According to ωB97M-V//ωB97X-D3(BJ), the gas-phase dissociative ionization e⁻ + Rh(NMe2) → Rh⁺ + NMe2 + 2 e⁻ (remark: not checked against measurements; an atom's spin-orbit lowering may be too small) has a thermochemical threshold energy at 0 K of 9.41 eV. At the transition-state theory on r2SCAN-D4//PBE0-D3(BJ) level, the gas-phase reaction Ta(NMe2)5 → TaH(NMe2)4 + MeN=CH2 (remark: not checked against measurements; the saddle lies below the separated products) shows a log10 of the high-pressure rate constant in s⁻¹ (200 °C) of -4.2, a log10 of the high-pressure rate constant in s⁻¹ (300 °C) of -1.2 and a log10 of the high-pressure rate constant in s⁻¹ (400 °C) of 1.0. According to HSE, Se at the N position in AlN (most favourable atomic arrangement for each defect charge) (remark: not checked against measurements) has a transition level above valence band (+1/0) of 5.20 eV, a pressure coefficient of the transition level's height above the valence band (+1/0) of 15 meV/GPa and a pressure coefficient of the transition level's depth below the conduction band (+1/0) of 29 meV/GPa. According to RPBE//r2SCAN+rVV10, the reaction Ir* + HCOOH(g) → Ir(HCOO)(g) + 0.5 H2(g) at the added Ir atom (originally bonded to 3 Ir) on Ir(111) surface with an adatom (A = 1.59 nm² per surface cell) (remark: not checked against measurements; another spin state is close in energy; its electronic state is in doubt) has an overall reaction energy per atom removed of 4.22 eV. At the scalar-relativistic r2SCAN level, an isolated pair of neutral Mo and Re atoms (lowest electronic state found, positive if the Re end is positive) shows a dipole moment (0.8 Å apart) of -2.22 D, a dipole moment (0.9 Å apart) of -1.37 D, a dipole moment (1 Å apart) of -1.57 D, a dipole moment (1.1 Å apart) of -1.70 D, a dipole moment (1.2 Å apart) of -1.09 D and a dipole moment (1.3 Å apart) of -1.02 D. According to RPBE ΔSCF on r2SCAN+rVV10 geometries, a surface W atom (bonded to 10 W, and to C and W of the adsorbate; 0.2 Å above the adsorbate-free surface's top heavy atom; one of 3 alike) beside reacted W(CO)6 (split into C5O5W (on W) and CO (on W)) on clean (110) surface of tungsten (areal coverage of 0.88 per square nanometer) (remark: its lab check passed, but had no case like this; other products may be lower) has a core-level W 4f7/2 binding energy (from the Fermi level, calibrated to one measured line) of 31.32 eV and a core-level W 4f7/2 binding-energy shift (relative to the substrate's own line) of -0.07 eV. At the HSE06 on r2SCAN geometries level, a Zn atom (bonded to 4 O at 1.92 to 2.15 Å) in In-Zn-O in the amorphous phase (In:Zn at. ratio 1:5) (pristine, quenched model 1) (remark: such values missed their lab check; a learned potential made the glass) shows a quadrupole coupling C_Q of ⁶⁷Zn of 20.8 MHz. According to r²SCAN, Os at the Hf position in m-HfO2 (spin-polarized, total moment 0 μB at charge state -2 and 1 μB at charge state -3) (remark: a lower electronic state was found; one charge is never the lowest (negative U); one vibration describes it poorly; the carrier changes its orbital on the way; such barriers missed their lab check, and real ones can be far lower) has a classical capture barrier from the configuration-coordinate curves (electron capture at charge -2) of 1.63 eV. At the r2SCAN-D4//PBE0-D3(BJ) level, the gas-phase reaction Cu(iPr-amd)2 + H2O → Cu(OH)(iPr-amd) + HiPr-amd (iPr-amd: N,N'-diisopropylacetamidinato) (remark: not checked against measurements) shows a reaction enthalpy at 298 K of 38.2 kJ/mol. At the PBE0-D3(BJ)//ωB97X-D3(BJ) level, the reaction TaCl3Br2(g) + e⁻ → TaCl2Br2⁻(g) + Cl(g) (remark: not checked against measurements) shows a thermochemical threshold energy at 0 K of 1.66 eV. According to r²SCAN, an In atom (bonded to 5 O and 1 H; to 6 O without the defect; 2.01 Å from the defect) at an O vacancy holding two H (charge +2; as one H on metal and a hydroxyl; the missing O was bonded to 4 In; nearest metals In at 2.0 Å, In at 2.1 Å, In at 2.4 Å, In at 2.6 Å and In at 3.5 Å) in In-Zn-O in the amorphous phase (In:Zn at. ratio 1:1) (remark: such values missed their lab check, which had only other elements; a learned potential made the glass; the sign means little, as η is near 1) has a quadrupole coupling C_Q of ¹¹⁵In of 95 MHz and a field-gradient asymmetry η of 0.93. At the r²SCAN level, wurtzite Al0.75Sc0.25N doped with O (6.25% of anion sites), charge-compensated by cation vacancies (2.08% of cation sites) ((0001) film, εxx = εyy = -1%, single SQS cell (Al35Sc12N45O3)) (remark: not checked against measurements) shows a lattice constant a of 3.193 Å and a lattice constant c of 5.058 Å. According to r²SCAN, a Ta interstitial defect in 4H-SiC (4H phase, in the +1 charge state) has a Bader charge of Si (mean over 2 atoms 2.5 Å from the defect's centre) of 2.67 e, a Bader charge of Si (one atom 2.7 Å from the defect's centre) of 2.73 e, a Bader charge of Si (mean over 2 atoms 3.6 Å from the defect's centre) of 2.73 e, a Bader charge of C (one atom 3.6 Å from the defect's centre) of -2.73 e and a Bader charge of C (one atom 3.9 Å from the defect's centre) of -2.77 e. At the HSE06 on r2SCAN geometries level, an O atom (bonded to 2 Ga and 1 Zn; 2.66 Å from the defect) at interstitial H (charge -1; as H on metal; nearest metals Ga at 1.7 Å, Zn at 1.8 Å, Zn at 2.1 Å, Zn at 3.3 Å and Ga at 3.7 Å) in underdense amorphous InGaZnO4 of density 5.53 g/cm³ (remark: such values missed their lab check; a learned potential made the glass; usually not the lowest form at this charge; includes a lasting rearrangement of the glass) shows a quadrupole coupling C_Q of ¹⁷O of 6.04 MHz. At the harmonic transition-state theory on RPBE//rev-vdW-DF2 level, the reaction AlH2(EtCp)* → AlH2* + (EtCp)* on Al/Ir-terminated IrAl(110) (remark: a bond is so stretched that an adsorbate may be little more than its pieces; a pose with a barely broken bond is lower; the path may rise further; only an estimate, as no saddle converged) shows a log10 of the forward rate constant in s⁻¹ (200 °C) of 11.6, a log10 of the forward rate constant in s⁻¹ (300 °C) of 11.7 and a log10 of the forward rate constant in s⁻¹ (400 °C) of 11.8. According to HSE, a H interstitial defect paired with a Si-on-N antisite defect in beta-Si3N4 (charge +1, spin 1/2, on the N site with 3 Si at a mean 1.74 Å, about Cs symmetry, nucleus: N with 3 Si at 1.72 to 1.75 Å, 2.9 Å from the atom with the most spin, mean of 2 alike) (remark: this charge is never the stable one) has a principal ¹⁴N hyperfine value (smallest in size) of 5.62 MHz, a principal ¹⁴N hyperfine value (middle in size) of 5.72 MHz, a principal ¹⁴N hyperfine value (largest in size) of 9.71 MHz and a core-polarization part of the isotropic ¹⁴N hyperfine coupling of -1.14 MHz. At the RPBE-D3//r2SCAN+rVV10 level, atomic O adsorbed on α-cristobalite SiO2(101) with 2.4 OSiMe3 and 2.4 OH per nm² (coverage 0.61 per nm², reacted: CH3O (with CH3 from the surface, on Si)) (remark: not checked against measurements; one of several forms of this termination; other products may be lower) shows a reactive adsorption energy from the gas (negative if exothermic) of -5.41 eV. According to HSE06 on r2SCAN geometries, an O atom (bonded to 3 In and 1 Ga at 1.85 to 2.35 Å) in amorphous In-Ga-Zn oxide (In:Ga:Zn = 4:1:1) (defect-free, quenched sample 3) (remark: such values missed their lab check; a learned potential made the glass) has a quadrupole coupling C_Q of ¹⁷O of 3.85 MHz. At the one-shot HSE06 on r2SCAN+rVV10 orbitals and geometries level, a substrate-free ZrO2 film 6 cation layers thick, cut parallel to the (-111) plane of the monoclinic P21/c crystal (1 substitutional Sr (surface-layer Zr site) and 1 V_O per 44 Å² supercell, clean slab) (remark: not checked against measurements) shows a solution energy (taking up rock-salt SrO and giving off monoclinic ZrO2) of -0.937 eV per Sr. At the scalar-relativistic MP2 level, an isolated pair of neutral Ne and Zn atoms (lowest electronic state found, head-on collision, by centre-of-mass energy) (remark: not checked against measurements) shows a distance of closest approach (at 1 eV) of 2.009 Å, a distance of closest approach (at 3 eV) of 1.652 Å, a distance of closest approach (at 10 eV) of 1.335 Å, a distance of closest approach (at 30 eV) of 1.095 Å, a distance of closest approach (at 100 eV) of 0.853 Å and a distance of closest approach (at 300 eV) of 0.623 Å. According to HSE, orthorhombic NbIr [No. 51] (remark: not checked against measurements; the lattice has imaginary phonons at 295 K in one or more functionals) has a ballistic conductance per area (across the (111) plane) of 0.972 ×10¹⁵ S/m² and a ballistic conductance per area (mean over all planes) of 0.873 ×10¹⁵ S/m². At the harmonic transition-state theory on rev-vdW-DF2 level, the H-transfer step from adsorbed CH3NHCHCH2 to the Rh(111) surface, CH3NHCHCH2* → CH3NHCCH2* + H* (remark: this method missed its lab check on barriers) shows a log10 of the forward rate constant in s⁻¹ (200 °C) of 8.1, a log10 of the forward rate constant in s⁻¹ (300 °C) of 8.9, a log10 of the forward rate constant in s⁻¹ (400 °C) of 9.5, a log10 of the backward rate constant in s⁻¹ (300 °C, per site at unit coverages) of 7.8 and a log10 of the reaction probability per collision from the gas (300 °C) of 0.0. According to ωB97M-V//ωB97X-D3(BJ), the gas-phase dissociation Si(OEt)2⁻ → Si(OEt) + OEt⁻ (remark: not checked against measurements; more diffuse functions might bind the anion more; the ion is at best metastable) has a dissociation energy at 0 K of 2.91 eV. According to ωB97M-V/SMD//B3LYP-D4, the aqueous oxidation of the Ge-Si bond of GeHF2-SiH3 (a cluster model of SiGe) by HO2⁻ (3 further explicit waters, etchant at 1 mol/L, multistep oxidation) (remark: this method missed its lab check; no saddle was found, so a constrained structure stands in for it) has a Gibbs energy of the first transition state relative to the separated reactants (Ge-O forms, 25 °C) of 19.4 kJ/mol.